Simulation summary

crystal & space group & system & method & remark & result \\
\hline
Ba2NiO4 & I4/mmm & (001) surface, 19.3 Å film & WC & - & work function 2.57 eV \\
TaNO & I41md & neutral N vacancy, 30-atom cell & r²SCAN & - & mean outward shift of the defect site's first shell of neighbours 0.055 Å; largest shift of a host atom 0.145 Å \\
La$_2$Pd$_6$Sn(10$\bar{1}$1) surface & P$\bar{3}$m1 & 7.7 Å film & r²SCAN+SOC & - & work function 2.85 eV \\
TaTe$_4$ & C2/c & Zn$_{Ta}$, 1 in 6 & PET-OMat-S (machine-learned potential) & - & substitution energy 1.85 eV \\
In$_2$GaAlN$_2$P$_2$ & P1 & - & MACE-MPA-0 (machine-learned potential) & - & energy of mixing from In3AlN2P2 and Ga3AlN2P2 in the Cm structure -10.91 meV/atom \\
Sr2AsCl & R-3m & (11-20) surface, 6.7 Å film & LDA & - & electron affinity 2.68 eV \\
KLiCrO$_4$ & I$\bar{4}$ & Ta$_{Cr}$, 1 in 4 & r²SCAN+rVV10 & - & net spin moment of the cell 1 μB \\
Cu2GeSTe2 & Cm & neutral Cu-on-Ge antisite, 30-atom cell, from the pure elements & r²SCAN+SOC & doubtful: it includes the strain energy of another functional's geometry & defect formation energy 0.14 eV \\
ordered InP$_{0.2}$As$_{0.8}$(100) surface & Imm2 & 6.4 Å film & HSE06 & - & ionization energy 5.37 eV \\
Co5Ga3Sn2 & P21/m & - & r²SCAN+rVV10 & doubtful: a missing or small moment may come from starting with too little spin, or none & density of states within about 0.4 eV of the Fermi level 0.970 states/eV per atom \\
LaCu$_2$BiO$_2$Se$_2$ & P4mm & I$_{Se}$ (site 2 of 2), 1 in 8 & r²SCAN & - & mean distance from the doped site to its 4 nearest neighbours 3.339 Å; change in volume per atom 4.912 % \\
W$_2$Mo$_3$S$_2$Se$_8$ & - & Bi$_{Mo}$ (site 3 of 3) in a sheet, 1 in 6 & SCAN+rVV10 & - & electron affinity 5.01 eV \\